Calculated properties

| Formula | Space group | System | Theory | Remark | Result |
|---|---|---|---|---|---|
| 4H-SiC | P6_3mc, #186 | interstitial iron, 4H polytype, charge +1, spin 3/2, about C3v symmetry, nucleus: Si with 4 C at 1.81 to 2.01 Å and 1 Fe at 2.15 Å, 2.15 Å from the atom with the most spin, mean of 3 alike | DD-PBE0 on HSE06 geometries | - | local spin population from Voronoi analysis 0.014 electrons |
| quartz (SiO2) | P3_221, #154 | substitutional selenium impurity at the oxygen site, charge -1, spin 1/2, about C1 symmetry, nucleus: Si with 3 O at 1.67 to 1.69 Å and 1 Se at 2.43 Å, with the most spin | HSE06 | this charge is never the stable one | local spin population from Voronoi analysis 0.470 electrons; s-projected spin magnetization within the atom's PAW sphere 0.111 electrons; spin-up minus spin-down p occupation in the atom's PAW sphere 0.102 electrons; integrated d spin density inside the atomic PAW sphere 0.018 electrons |